DFT results

Compound  Symmetry  Functional  Remark  net magnetic moment μ [μ_B/atom]
Ba3 O5 Ru1  P4/mmm, no. 123  r²SCAN  the magnetic order is undecided  0.23